Calculations on gaseous ZnMe2(py) (name: dimethyl(pyridine)zinc) with binary-encounter-Bethe (BEB) theory on Hartree-Fock orbitals with an ωB97M-V threshold (remark: not checked against measurements) yield a total electron-impact ionization cross section at 10 eV of 0.305 Å², a total electron-impact ionization cross section at 12 eV of 1.23 Å², a total electron-impact ionization cross section at 15 eV of 3.28 Å², a total electron-impact ionization cross section at 20 eV of 7.45 Å², a total electron-impact ionization cross section at 30 eV of 13.8 Å² and a total electron-impact ionization cross section at 50 eV of 19.3 Å².
Calculations on the reaction HCl* → Cl* + H* on Si-terminated CoSi2(111) precovered with 8.1 Cl per nm² (1.12 nm² cell) with rev-vdW-DF2 (remark: the barrier may be too high, as the path starts above the reactants' lowest state; the surface itself rearranges) yield a Cl-H bond length in the transition state (breaking bond) of 1.55 Å, a magnitude of the TS imaginary frequency with the slab atoms held fixed of 845 cm-1, a q_Bader(ads) at the TS of -0.25 e and a change in forward activation energy on including zero-point energy of -0.07 eV.
Calculations on gaseous Si(SiCl3)Cl2 (name: dichloro(trichlorosilyl)silicon) with binary-encounter-Bethe (BEB) theory on Hartree-Fock orbitals with an ωB97M-V threshold (remark: not checked against measurements) yield a total electron-impact ionization cross section at 10 eV of 0.208 Å², a total electron-impact ionization cross section at 12 eV of 0.481 Å², a total electron-impact ionization cross section at 15 eV of 2.10 Å², a total electron-impact ionization cross section at 20 eV of 6.97 Å², a total electron-impact ionization cross section at 30 eV of 13.7 Å² and a total electron-impact ionization cross section at 50 eV of 19.0 Å².
With r²SCAN, we obtain for a Zn atom (bonded to 4 O; 3.82 Å from the defect) at an O vacancy (charge +2; the missing O was bonded to 1 In and 3 Zn; nearest metals In at 2.1 Å, Zn at 2.3 Å, Zn at 2.7 Å, Zn at 3.1 Å and Zn at 3.2 Å) in amorphous In-Zn mixed oxide with a molar In-to-Zn ratio of 1:3 (remark: such values missed their lab check; a learned potential made the glass) an electric quadrupole interaction constant C_Q(⁶⁷Zn) of 16.1 MHz and an electric-field-gradient (EFG) asymmetry η of 0.08.
With rev-vdW-DF2//r2SCAN+rVV10, we obtain for MoO2Cl2 adsorbed on a full inhibitor layer of aniline (bound by aniline + OH* → C6H6N* + H2O; 3.9 per nm²), less one molecule per cell, on amorphous Ta2O5 with 4.7 OH per nm² (1.27 nm² cell) (remark: not checked against measurements; one patch of a glass that a learned potential made; the slab has a lower form) a non-dissociative adsorption energy (negative if bound) of -0.47 eV.
Calculations on an adlayer of MeCp on Al/Sc-terminated Al3Sc(111) (slab area 2.03 × 10⁻¹⁴ cm² per cell) with optB88-vdW//rev-vdW-DF2 (remark: not checked against measurements; the surface itself rearranges) yield a mean formation energy per adsorbate at 2.5 per nm², against CH4(g) and H2(g) of 5.00 eV, a mean formation energy per adsorbate at 3.0 per nm², against CH4(g) and H2(g) of 5.13 eV, a mean formation energy per adsorbate at 3.4 per nm², against CH4(g) and H2(g) of 5.33 eV and a mean formation energy per adsorbate at 3.9 per nm², against CH4(g) and H2(g) of 5.67 eV.
With HSE06 on r2SCAN geometries, we obtain for an O atom (bonded to 4 In at 2.11 to 2.38 Å) in amorphous In-Ga-Zn oxide (In:Ga:Zn = 5:1:3) (defect-free, quenched sample 2) (remark: such values missed their lab check; a learned potential made the glass) a ¹⁷O quadrupolar coupling constant C_Q of 3.28 MHz.
With LAK, we obtain for Pt5TlSi (P4/mmm, tetragonal) (relaxed using the r2SCAN functional) a (ρ₀λ)_a, constant mean free path of 13.1 ×10⁻¹⁶ Ω m², a ρ₀λ product along c (constant mean free path approximation) of 17.8 ×10⁻¹⁶ Ω m² and a ρλ product (constant mean free path, from the direction-averaged conductivity) of 14.4 ×10⁻¹⁶ Ω m².
With transition-state theory on ωB97M(2)//PBE0-D3(BJ) with Lindemann falloff, we obtain for the gas-phase reaction HiPr-amd → CH3CH(CH3)NHC(CH3)NH + CH3CHCH2 (HiPr-amd: N,N'-diisopropylacetamidine) (remark: the same calculation in ωB97M-V missed its lab check on main-group rates) a log10(k/s⁻¹) at 300 °C and 100 Pa N2 of -12.1.
With scalar-relativistic MP2, we obtain for a free pair of neutral carbon and chromium atoms (spin treatment: unrestricted, state: lowest found) (remark: unlike r2SCAN's) a number of unpaired electrons (n_α − n_β) at r = 0.5 Å of 0.00, a number of unpaired electrons (n_α − n_β) at r = 0.6 Å of 0.00 and a number of unpaired electrons (n_α − n_β) at r = 1.4 Å of 0.00.
Calculations on C_Si in alpha-quartz SiO2 (P3221, trigonal) (charge +1, C1 symmetry, local vibrational mode: the 2nd highest of 2) with r²SCAN (remark: its lab check passed, but had no case like this) yield a ¹²C→¹³C isotope shift of the harmonic frequency for the defect's C atom of -38.2 cm-1.
With optB88-vdW//rev-vdW-DF2, we obtain for the reaction Mo((CH3)3CN)2Cl2* + Al(CH3)3* → Mo((CH3)3CN)2Cl* + Al(CH3)3Cl* on Mo(110) (remark: this method puts whole depositions too far uphill; a pose with a barely broken bond is lower) a reaction energy at infinite separation of the adsorbed species of 0.94 eV.
Calculations on a surface O atom (bonded to H and Al, and to B of the adsorbate; donating 2 H bonds to O; 0.5 Å above the adsorbate-free surface's top heavy atom) beside intact adsorbed BCl3 on hydroxylated α-Al2O3(0001), with 15.3 bridging OH per nm² (coverage 0.73 per nm²) with PBEsol ΔSCF on r2SCAN+rVV10 geometries (remark: its lab check passed, but had no case like this; a bond of the surface opens) yield an O 1s binding energy (referenced to the vacuum level of the adsorbate-free surface, calibrated to one measured line) of 536.95 eV and an O 1s CLS relative to the substrate component of 2.61 eV.
With r2SCAN+rVV10, we obtain for a vacuum-separated HfO2 (110) slab containing 8 cation planes and constructed from the non-centrosymmetric orthorhombic structure (space group Pca2_1) (polar axis ∥ c, 1 (3 O → 2 N)/36 Å² per face) (remark: not checked against measurements) an average Bader charge on the cations of cation plane 1, counting inwards from the surface (mean of the two sides) of 2.45 e, an average Bader charge on the cations of cation plane 2, counting inwards from the surface (mean of the two sides) of 2.56 e, an average Bader charge on the cations of cation plane 3, counting inwards from the surface (mean of the two sides) of 2.65 e and an average Bader charge on the cations of cation plane 4, counting inwards from the surface (mean of the two sides) of 2.66 e.
Calculations on monoclinic P21/c Hf0.5Zr0.5O2 with 9.38% cation-site Cd doping and 4.69% of O sites vacant for charge compensation (cell and ions relaxed to zero stress, single Zr15Hf14Cd3O61 SQS cell) with LDA (remark: not checked against measurements) yield an average ion-clamped dielectric constant ε_∞ of 5.05.
With B2GP-PLYP-D3(BJ)//ωB97X-D3(BJ), we obtain for the ionizing electron–SiH3(NCO) collision in the gas phase that yields the SiH3 cation, a neutral NCO fragment and 2 free electrons (remark: not checked against measurements) a 0 K thermochemical threshold energy of 13.08 eV.